{"formula": "NiSb2F8·6H2O", "sg": "#14", "xc": "r2SCAN+U+rVV10", "V/N [Å³/atom]": 9.8}